Calculated properties

monoclinic Y₂Bi₄O₉ in C2/m; r2SCAN meta-GGA; me* 1.11 m_0
monoclinic AlGaTa₂O₈ in Cm; r2SCAN meta-GGA (remark: doubtful); me* 1.37 m_0
orthorhombic Al₄Se₄TeS in Pmm2, -3% biaxial strain in the (100) plane; r2SCAN meta-GGA (remark: doubtful); me* 0.36 m_0
rhombohedral CaSnC₂O₆ in R3̄; DFT (PBEsol); me* 1.13 m_0
Hf3Pt2S7Se3 in P3m1; r²SCAN+D3(BJ); me* 0.65 m_0
rhombohedral Cd₅S₄Se in R3m, +1% biaxial strain in the (0001) plane, other dimensions held; r2SCAN meta-GGA; me* 0.13 m_0
ZnHg2SSe2 in Cmc21; HSE06 hybrid DFT; me* 0.07 m_0
CaSnCl6 in P312; mTASK; me* 1.37 m_0